Calculated properties

Formula & Space group & Theory & Remark & Mixing energy relative to Ag$_{3}$Cu$_{3}$In$_{2}$ and Ag$_{3}$Au$_{3}$In$_{2}$ in the Pmm2 structure [meV per atom] \\
\hline
Ag$_{3}$CuAu$_{2}$In$_{2}$ & Pmm2 & r2SCAN+rVV10 & doubtful: it includes the strain energy of another functional's geometry & -16.33 \\